Simulation summary

When K2BiSbO6 [R3, rhombohedral] is calculated with DFT-LDA, the shear modulus (Hill average) is 31.40 GPa, the Young's modulus (Hill average) is 82.24 GPa, the highest zone-centre vibration of the computed cell is 606.5 cm⁻¹, the Poisson's ratio (Hill average) is 0.309, the longitudinal speed of sound in a polycrystal is 4.631 km/s and the transverse speed of sound in a polycrystal is 2.433 km/s.
We ran PET-OMAD-S (machine-learned potential) on ilmenite-type LiTaO3 [R-3] and found that its shear modulus (Hill average) is 33.21 GPa, its Young's modulus (Hill average) is 88.50 GPa, its elastic constant C11 is 222.8 GPa, its elastic constant C12 is 114.0 GPa, its elastic constant C13 is 23.90 GPa and its elastic constant C33 is 111.0 GPa. As measured, LiTaO3 (R3c) has a Young's modulus of 200 GPa (approximate value). As measured, LiTaO3 (trigonal, R3c) has a shear modulus of 92.02 GPa (298 K, Hill average of single-crystal elastic constants).